Simulation summary

[r²SCAN on HSE06 geometries] w-AlN, Ca–Y defect pair (CaAl–YAl), charge +1, spin 1, about Cs symmetry, nucleus: N with 3 Al at 1.90 to 1.95 Å and 1 Ca at 2.21 Å, with the most spin, mean of 2 alike (remark: in a test radical the isotropic part was over 25% off the all-electron value): isotropic ¹⁴N hfcc = 21.5 MHz, axial part b of the ¹⁴N hyperfine interaction (A∥ = a_iso + 2b) = 16.8 MHz
[r²SCAN on HSE06 geometries] h-BN (space group P63/mmc), antisite B on the N sublattice (BN), at the measured lattice, charge +1, spin 1/2, about C1 symmetry, nucleus: N with 3 B at 1.44 to 1.47 Å, 2.56 Å from the atom with the most spin (remark: the state is in doubt; in a test radical the isotropic part was over 25% off the all-electron value): isotropic ¹⁴N hfcc = 16.1 MHz, axial part b of the ¹⁴N hyperfine interaction (A∥ = a_iso + 2b) = 3.72 MHz
[hybrid DFT (HSE06)] wurtzite GaN, Fe–Zn defect pair (FeGa–ZnGa), charge 0, spin 2, about C1 symmetry, nucleus: N with 1 Fe at 1.95 Å and 3 Ga at 1.95 to 1.97 Å, 1.95 Å from the atom with the most spin: isotropic ¹⁴N hfcc = 7.05 MHz, axial part b of the ¹⁴N hyperfine interaction (A∥ = a_iso + 2b) = 1.47 MHz, e²Qq/h (¹⁴N) = -0.76 MHz, asymmetry of the EFG tensor = 0.50, net spin within the atom's Voronoi cell = 0.162 electrons, s-projected spin magnetization within the atom's PAW sphere = 0.011 electrons
[DD-PBE0 on HSE06 geometries] β-Si3N4, Si–Si defect pair (SiN–SiN), charge +1, spin 1/2, on the N site with 3 Si at a mean 1.73 Å and the N site with 3 Si at a mean 1.73 Å, about C3 symmetry, nucleus: N with 3 Si at 1.71 to 1.72 Å, 3.14 Å from the atom with the most spin, mean of 3 alike (remark: this charge is never the stable one): isotropic ¹⁴N hfcc = -0.88 MHz, axial part b of the ¹⁴N hyperfine interaction (A∥ = a_iso + 2b) = 0.22 MHz, e²Qq/h (¹⁴N) = -1.88 MHz, net spin within the atom's Voronoi cell = 0.000 electrons